Crystal & Space group & measured & Method & ΔH$_{f}$ [eV per atom] \\
\hline
CoSi$_{2}$ & Cmce, No. 64 & CoSi2 (Fm-3m): formation enthalpy = -102.9 kJ/mol & SevenNet-0 (machine-learned potential) & -0.42 \\